First-principles data

[r²SCAN] CoNb2Sb (P2_1/m): net magnetization = 0.3 μ_B/atom
[LDA] MgSnSeTe (P63mc), on the lattice of CdSnSeTe: electron effective mass m* = 0.35 m₀